Simulation summary

Y4As3Bi [Cmmm] by HSE => mean density of states in a window of roughly ±0.2 eV centred on E_F 0.068 states/eV per atom
GaPdRhNi [F-43m], +2% biaxial strain in the (001) plane, other dimensions held by DFT-LDA => mean density of states in a window of roughly ±0.2 eV centred on E_F 1.219 states/eV per atom, average Fermi velocity 1.610 10⁵ m/s, spin polarization around the Fermi energy -54.90 %, maximum spin magnetic moment on a single atom 0.501 μ_B, energy difference ΔE with respect to the unstrained lattice 13.39 meV atom⁻¹, average of the two in-plane principal stresses (tension taken as positive) 8.522 GPa
AuCaAs [P-6m2] by r²SCAN => mean density of states in a window of roughly ±0.2 eV centred on E_F 0.235 states/eV per atom, average Fermi velocity 4.451 10⁵ m/s, Hill shear modulus 28.26 GPa, VRH Young's modulus 74.59 GPa, C11 150.2 GPa, C12 90.41 GPa
Rh3Hf2Y2 [R-3m] by BEEF-vdW => mean density of states in a window of roughly ±0.2 eV centred on E_F 0.650 states/eV per atom
NiPt2Si3 [R3m], -2% biaxial strain in the (11-20) plane by HISS => mean density of states in a window of roughly ±0.2 eV centred on E_F 0.271 states/eV per atom, energy difference ΔE with respect to the unstrained lattice 7.572 meV atom⁻¹, average of the two in-plane principal stresses (tension taken as positive) -3.867 GPa
L12 Pd3V by r²SCAN (remark: doubtful: the run may have ended in a false, metastable or unconverged electronic or spin state) => mean density of states in a window of roughly ±0.2 eV centred on E_F 1.208 states/eV per atom, average Fermi velocity 2.336 10⁵ m/s, spin polarization around the Fermi energy 79.69 %
Ni2Te [Cmcm] by r²SCAN => mean density of states in a window of roughly ±0.2 eV centred on E_F 1.061 states/eV per atom
Co3MoSi5 [P3m1] by DFT-LDA => mean density of states in a window of roughly ±0.2 eV centred on E_F 0.233 states/eV per atom
Ag5Cu [Cmmm], +3% biaxial strain in the (001) plane by GGA-PBEsol (remark: doubtful: the k-mesh, or the interpolation on it, may be too coarse) => mean density of states in a window of roughly ±0.2 eV centred on E_F 0.263 states/eV per atom
LuCuSn2 [P4/nmm] by HISS+SOC (remark: doubtful) => mean density of states in a window of roughly ±0.2 eV centred on E_F 0.308 states/eV per atom
Sn [P63/mmc] by r²SCAN => mean density of states in a window of roughly ±0.2 eV centred on E_F 0.026 states/eV per atom, Hill shear modulus 25.54 GPa, VRH Young's modulus 64.05 GPa, C11 80.21 GPa, C12 28.22 GPa, C13 20.88 GPa [measured: Sn (I41/amd): shear modulus = 18.4 GPa (cast), Young's modulus = 45 GPa (approximate)]
RhMn3Ti4 [P4/mmm], -1.5% uniaxial strain along [110] by r2SCAN-L (remark: doubtful: the average over energy may be far from the value at the Fermi level itself, and can even change the other way) => mean density of states in a window of roughly ±0.2 eV centred on E_F 0.852 states/eV per atom